DFT results

## HgAs2 (P-3m1), free holes
r2SCAN + spin-orbit coupling results
remark: The undoped crystal's own electrons and holes change the coefficient by 10 μV/K or more up to 10¹⁸ per cm³ at 300 K, up to 10¹⁹ at 600 K and up to 10²⁰ at 900 K, and the second set's often at heavier doping and lower temperature too. Those values, of which some even have their sign reversed, hang on the gap, and on giving electrons and holes the same relaxation time. r2SCAN usually makes a gap too narrow. HSE06 gives these bands a gap of 0.26 eV
thermoelectric power at 900 K and a carrier density of 1e+18 cm⁻³: -74 μV K⁻¹
thermoelectric power at 900 K and a carrier density of 1e+19 cm⁻³: -35 μV K⁻¹
thermoelectric power at 900 K and a carrier density of 1e+20 cm⁻³: 148 μV K⁻¹
thermoelectric power at 900 K and a carrier density of 1e+21 cm⁻³: 59 μV K⁻¹